{"formula": "tetragonal-phase (P4mm) BaTiO3(001) with SrO-terminated SrRuO3(001) top and bottom contacts shorted together", "case": "17 cation planes thick, ending in TiO2, cubic perovskite SrRuO3 strained to fit the film, abrupt single-domain model, at the interface that the polarization points toward", "xc": "r2SCAN+rVV10", "remark": "not checked against measurements", "density of atomic contacts across the interface between film-side Ti and electrode-side Sr [per nm²]": 25.4, "d_min(Ti_film–Sr_electrode) [Å]": 3.40, "interatomic distance averaged over Ti(film)···Sr(electrode) contacts [Å]": 3.40, "density of atomic contacts across the interface between film-side Ba and electrode-side Sr [per nm²]": 6.4, "d_min(Ba_film–Sr_electrode) [Å]": 3.96, "interatomic distance averaged over Ba(film)···Sr(electrode) contacts [Å]": 3.96}
{"formula": "tetragonal-phase (P4mm) PbTiO3(001) with SrO-terminated SrRuO3(001) top and bottom contacts shorted together", "case": "21 cation planes thick, ending in TiO2, cubic perovskite SrRuO3 strained to fit the film, abrupt single-domain model, at the interface that the polarization points away from", "xc": "r2SCAN+rVV10", "remark": "not checked against measurements", "density of atomic contacts across the interface between film-side Ti and electrode-side Sr [per nm²]": 26.6, "d_min(Ti_film–Sr_electrode) [Å]": 3.36, "interatomic distance averaged over Ti(film)···Sr(electrode) contacts [Å]": 3.36, "density of atomic contacts across the interface between film-side Pb and electrode-side Sr [per nm²]": 6.6, "d_min(Pb_film–Sr_electrode) [Å]": 4.00, "interatomic distance averaged over Pb(film)···Sr(electrode) contacts [Å]": 4.00}